Computed values

Q: What does r²SCAN+rVV10 give for Zn2(O2)F4 [Cm]?
A: The electron effective mass is 6.60 m_e.

Task: estimate the r2SCAN result for BaAgPdF6 [P1].
Answer: electron effective mass 5.40 m_e